Calculated properties

compound, space group, system, method, lowest barrier to long-range interstitial Cu migration with the HSE06 hybrid functional [eV]
Ba3IrO6, R-3c, "ion: Cu, by: interstitial, directions: 1", "a search for hops corrected in HSE06 (with a learned potential, which alone relaxed some or all structures)", 1.99